* FeCo2Rh (I-4m2): DFT (PBEsol) density of electronic states g(E) within roughly 0.2 eV on either side of the Fermi level 1.556 states/eV per atom, mean Fermi speed 2.289 10⁵ m/s, DOS spin polarization near EF -1.10 %, maximum local spin moment 2.515 Bohr magnetons
* HfTa3Nb3C7 (R3m): r2SCAN meta-GGA ΔEf -0.79 eV/atom
* Rb2Li2SeTe (P4mm): SevenNet-0 (machine-learned potential) C44 9.45 GPa, polycrystalline Poisson's ratio ν (Hill average) 0.259, polycrystalline longitudinal sound velocity 2.819 km/s, transverse sound velocity vt of the polycrystalline aggregate 1.608 km/s, ΘD (elastic) 171.3 K
* PbSnZnSe3 (I4mm): SevenNet-0 (machine-learned potential) lowest ω_opt(Γ) (< 0 if imaginary) -106.2 1/cm